Formula; System; Method; Average interfacial Ru-Ti bond length (added atoms to substrate) [Å]
hcp Ru(10-10) with one adsorbed Ti atom per cell; cut with its top layer 0.78 Å above the next, 92 Å² surface cell; DFT (r2SCAN); 2.49